{"compound": "indium tantalum niobium sulfide In2Ta2NbS6", "space_group": "R32, no. 155", "method": "r²SCAN", "density of states at the Fermi energy [per eV per atom]": 0.25}
{"compound": "silver zinc iridium fluoride AgZnIrF6", "space_group": "P-31c, no. 163", "method": "r²SCAN", "convex hull distance ΔE_hull [meV/atom]": 48, "crystal binding energy relative to isolated atoms [eV/atom]": 3.65, "D_calc [g/cc]": 6.19, "ΔHf (incl. SOC) [eV/atom]": -1.805}